DFT results

When a niobium atom occupying a tantalum lattice site (Nb_Ta) (4-fold site) in triclinic ordered TaWS3.5Te0.5 (P1) (1 in 4) is calculated with SevenNet-0 (machine-learned potential) (remark: doubtful: it includes the strain energy of another functional's geometry), the energy of substitution is -0.03 eV.
We ran HSE06 hybrid DFT on an indium atom occupying a gold lattice site (In_Au) in hexagonal LaAuBi (P63/mmc) (1 in 12) and found that its calculated energy gap between occupied and unoccupied states is 0.000 eV.